Computed values

Formula	Space group	System	Functional	¹¹⁹Sn ΔδIS (max − min over sites) [mm/s]	Quadrupolar splitting (QS) of tin-119 [mm/s]
Br1 Se4 Sn4	I4/m	element: Sn	r2SCAN+rVV10	0.00	0.31